Compound	Symmetry	Method	Result
Zn3HgS3Se	P3m1, #156	DD-RSH-CAM	calculated smallest direct gap 2.335 eV
ordered GeTe0.25Se0.75	R3m, #160	PET-OMAD-S (machine-learned potential)	elastic constant C44 34.27 GPa; highest zone-centre vibration of the computed cell 156.8 cm⁻¹; energy of mixing from GeTe and GeSe in the R3m structure 20.14 meV/atom; Poisson's ratio (Hill average) 0.250; longitudinal speed of sound in a polycrystal 3.412 km/s; transverse speed of sound in a polycrystal 1.970 km/s
Pt2PdFe	P4/mmm, #123	DFT (PBEsol)	elastic constant C33 303.1 GPa; elastic constant C44 109.9 GPa; largest spin moment on one atom 3.250 μB; Poisson's ratio (Hill average) 0.337; longitudinal speed of sound in a polycrystal 4.682 km/s; transverse speed of sound in a polycrystal 2.322 km/s
Zn2Cd4SeTe5	P3m1	PET-MAD-S 1.6 (machine-learned potential)	volume 31.8 Å³/atom